Simulation summary

Formula; Case; Theory; Remark; Result
Mg substituting for Al or Ga at the Al₀.₂₅Ga₀.₇₅As/GaAs(001) interface; 1.56×10¹⁴ cm⁻²; r2SCAN meta-GGA; -; "segregation energy (from the interior of GaAs) 0.00 eV; segregation energy (from the interior of Al0.25Ga0.75As) -0.02 eV; partition energy (inside Al0.25Ga0.75As less inside GaAs) 0.02 eV"
Sn substituting for Si at the type-B CoSi₂(111)/Si(111) interface; 1.95×10¹⁴ cm⁻²; HSE06 hybrid DFT; "the contact is strongly strained; an idealized interface; the same calculation in r2SCAN failed its lab check"; "segregation energy (from the interior of Si) -0.30 eV; segregation energy (from the interior of CoSi2) -0.98 eV; partition energy (inside CoSi2 less inside Si) 0.68 eV"
AlN/GaN(0001) heterostructure with an interfacial N atom replaced by As; 2.85×10¹⁴ cm⁻²; r2SCAN meta-GGA; -; "segregation energy (from the interior of GaN) 0.00 eV; segregation energy (from the interior of AlN) -1.58 eV; partition energy (inside AlN less inside GaN) 1.58 eV"
H interstitial at the interface between C49-TiSi₂(010) and Si₀.₅Ge₀.₅(001); 0.81×10¹⁴ cm⁻²; r2SCAN meta-GGA; "an idealized interface; this method failed its lab check"; "segregation energy (from the interior of Si0.5Ge0.5) -1.69 eV; segregation energy (from the interior of C49-TiSi2) -1.00 eV; shift of the electron barrier (doped less clean) 0.02 eV"
NiGe(001)/Ge(001) interface with Sb substituted for Ge; 1.03×10¹⁴ cm⁻²; HSE06 hybrid DFT; "the contact is strongly strained; the reference site may not be converged; an idealized interface; the same calculation in r2SCAN failed its lab check"; "segregation energy (from the interior of Ge) -1.16 eV; segregation energy (from the interior of NiGe) -0.67 eV; partition energy (inside NiGe less inside Ge) -0.49 eV"
phosphorus replacing silicon at the interface between HfSi₂(010) and Si(001); 1.69×10¹⁴ cm⁻²; r2SCAN meta-GGA; "the contact is strongly strained; an idealized interface; this method failed its lab check"; "segregation energy (from the interior of Si) -0.71 eV; segregation energy (from the interior of HfSi2) -0.13 eV; partition energy (inside HfSi2 less inside Si) -0.58 eV"
Si/Si₀.₇₅Ge₀.₂₅(001) heterostructure with Te replacing an interfacial Ge or Si atom; 1.66×10¹⁴ cm⁻²; r2SCAN meta-GGA; the alloy is an ordered stand-in; "segregation energy (from the interior of Si0.75Ge0.25) -0.08 eV; segregation energy (from the interior of Si) -0.01 eV; partition energy (inside Si less inside Si0.75Ge0.25) -0.07 eV"
O_As substitutional defect at the interface between NiAl(001) and GaAs(001); 1.56×10¹⁴ cm⁻²; HSE06 hybrid DFT; "an idealized interface; the same calculation in r2SCAN failed its lab check on Si and Ge"; segregation energy (from the interior of GaAs) -2.05 eV